First-principles data

PuRu2SiC (Cmcm) by r²SCAN => mean Bader charge (Pu) 1.62 e, mean Bader charge (Ru) -0.36 e, mean Bader charge (Si) 0.21 e, mean Bader charge (C) -1.11 e